Calculated properties

hexagonal La2O3 [P-3m1], vacancy of La, net spin 0 μB at charge -1 and 1 μB at charge -2, in a metastable form at charge -2 | HSE06 (remark: one charge is never the lowest (negative U)) | (-/2-) level relative to the valence band maximum 2.13 eV | (-/2-) level's depth below the conduction band minimum 3.11 eV
monoclinic HfO2, missing O atom (v_{O}), O site type: 3 × Hf at mean 2.08 Å, spin polarization 1 μB at q = +1 and 0 μB at q = 0, metastable minimum used for q = 0 | DD-r2SCAN | (+/0) level relative to the valence band maximum 4.63 eV | (+/0) level's depth below the conduction band minimum 1.95 eV
α-Ga2O3 [#167], Mo in an interstitial position (Mo_{i}) | DD-RSH-CAM (remark: a lower state may be missing; less sure for a partly filled d or f shell; the host's gap may be too wide; the guest may have taken a host atom's site; this method missed its lab check) | (5+/4+) level relative to the valence band maximum 2.43 eV | (5+/4+) level's depth below the conduction band minimum 3.47 eV | (4+/3+) level relative to the valence band maximum 3.31 eV | (4+/3+) level's depth below the conduction band minimum 2.59 eV | (3+/2+) level relative to the valence band maximum 4.71 eV | (3+/2+) level's depth below the conduction band minimum 1.19 eV
CuAu-ordered GaAlAs2 [P-4m2], Co on Al's site, an ordered alloy | r2SCAN with HSE06 band edges (remark: less sure for a partly filled d or f shell; this method missed its lab check) | (0/-) level relative to the valence band maximum 0.26 eV | (0/-) level's depth below the conduction band minimum 1.58 eV
zinc telluride (ZnTe), W in an interstitial position (W_{i}) | HSE06 (remark: a lower state may be missing; spin-orbit coupling matters here, and is left out; less sure for a partly filled d or f shell; this method missed its lab check) | (2+/+) level relative to the valence band maximum 0.87 eV | (2+/+) level's depth below the conduction band minimum 1.45 eV | (+/0) level relative to the valence band maximum 1.46 eV | (+/0) level's depth below the conduction band minimum 0.86 eV
hafnium zirconium oxide (HfZrO4) [#4], Al in an interstitial position (Al_{i}), atomically ordered alloy | DD-RSH-CAM (remark: a lower state may be missing; this method missed its lab check) | (3+/2+) level relative to the valence band maximum 5.21 eV | (3+/2+) level's depth below the conduction band minimum 1.54 eV | (2+/0) level relative to the valence band maximum 5.51 eV | (2+/0) level's depth below the conduction band minimum 1.24 eV | (0/-) level relative to the valence band maximum 5.59 eV | (0/-) level's depth below the conduction band minimum 1.15 eV
copper oxide (Cu2O) [#224], substitutional Mn on the Cu site (Mn_{Cu}) | HSE06 (remark: spin-orbit coupling matters here, and is left out; less sure for a partly filled d or f shell; this method missed its lab check) | (+/0) level relative to the valence band maximum 1.35 eV | (+/0) level's depth below the conduction band minimum 0.68 eV
aluminum nitride (AlN), substitutional Ge on the N site (Ge_{N}), total spin moment of 2 μB in the +3 charge state and 3 μB in the +2 charge state | HSE06 (remark: one charge is never the lowest (negative U)) | (3+/2+) level relative to the valence band maximum 0.95 eV | (3+/2+) level's depth below the conduction band minimum 4.64 eV
Cu_i in amorphous Al3O3N, mean of per-cell minimum-energy sites | HSE06 on r2SCAN geometries (remark: not checked against measurements; a learned potential made the glass; charge or spin leaves the guest in some cells) | (2+/+) level relative to the valence band maximum 1.27 eV
P substituting for Sn in free-standing monolayer 1T-SnS2 | r2SCAN+rVV10 (remark: such values missed their lab check) | (0/-) level relative to the valence band maximum 1.60 eV | (0/-) level's depth below the conduction band minimum 0.36 eV | ε(0/-1) − E_vac -5.52 eV
2H-WS2 [P63/mmc], interstitial Fe | G0W0 from r2SCAN + r2SCAN+rVV10 relaxation energies (remark: a lower state may be missing; less sure for a partly filled d or f shell; a charge may not be stable; not converged with the cell's size; not checked against measurements) | (-/2-) level relative to the valence band maximum 1.55 eV
Au adatom (on S face) on free-standing Janus 2H-MoSSe monolayer | r2SCAN+rVV10 (remark: such values missed their lab check) | (+/0) level relative to the valence band maximum 0.55 eV | (+/0) level's depth below the conduction band minimum 1.11 eV | ε(+1/0) − E_vac -5.33 eV | (0/-) level relative to the valence band maximum 1.83 eV | (0/-) level's depth below the conduction band minimum -0.16 eV | ε(0/-1) − E_vac -4.05 eV